With r2SCAN, we obtain for monoclinic Al2Sc3BN6 [C2/m, monoclinic] a hole eff. mass (directional harmonic avg.) of 0.447 m_0.
With r2SCAN+rVV10, we obtain for orthorhombic TaTi2HfO8 [Imm2, orthorhombic] (using the HfTi2VO8 cell parameters) a computed E_g of 0.00 eV.